DFT results

| Crystal | Space group | Case | measured | Functional | Remark | Result |
|---|---|---|---|---|---|---|
| NbOCl3 | P42/mnm | at 4.5 GPa | - | r2SCAN+D3(BJ) | - | hole effective mass m_h* harmonically averaged over directions 1.219 mₑ |
| RbKCa2F6 | Fm-3m | +3% uniaxial strain along [001], other dimensions held | - | r²SCAN | doubtful | hole effective mass m_h* harmonically averaged over directions 3.837 mₑ; strain energy 4.737 meV/atom |
| Li2SnMoO6 | R3 | - | - | SCAN | doubtful | hole effective mass m_h* harmonically averaged over directions 3.026 mₑ |
| Ba2TiSnO6 | Amm2 | - | - | PBEsol+U | doubtful | hole effective mass m_h* harmonically averaged over directions 1.134 mₑ |
| WMo3Se8 | Imm2 | +1.6% biaxial strain in the (010) plane | - | PBE+D3(BJ) | - | hole effective mass m_h* harmonically averaged over directions 0.813 mₑ; strain energy 6.571 meV/atom; mean biaxial stress (tension positive) 3.372 GPa |
| cristobalite-type BPO4 | I-4 | - | - | GGA-PBE | doubtful | hole effective mass m_h* harmonically averaged over directions 3.789 mₑ |
| wurtzite GaN | - | (0001)-plane biaxial strain: +2% | unstrained GaN (P63mc): hole mass 0.6 m_e (density-of-states) | LDA | - | hole effective mass m_h* harmonically averaged over directions 0.369 mₑ; strain energy 11.70 meV/atom; mean biaxial stress (tension positive) 8.080 GPa |
| alpha-PbO2-type GeO2 | Pbcn | - | - | PW91 | doubtful | hole effective mass m_h* harmonically averaged over directions 0.752 mₑ |
| SrBi2Ta2O9 | I4/mmm | pressurized to 2 GPa | - | mBJ | doubtful | hole effective mass m_h* harmonically averaged over directions 1.820 mₑ |
| CsRbSiBrI5 | Imm2 | +2.4% biaxial strain in the (001) plane, other dimensions held | - | GLLB-SC | doubtful | hole effective mass m_h* harmonically averaged over directions 1.093 mₑ |
| Cd4Te3Se | P-43m | - | - | GGA-PBEsol | - | hole effective mass m_h* harmonically averaged over directions 0.126 mₑ |
| Al2PAs | P3m1 | +1.2% shear strain between [1-100] and [0001] | - | GGA-PBEsol | - | hole effective mass m_h* harmonically averaged over directions 0.329 mₑ; strain energy 0.323 meV/atom; τ 0.397 GPa |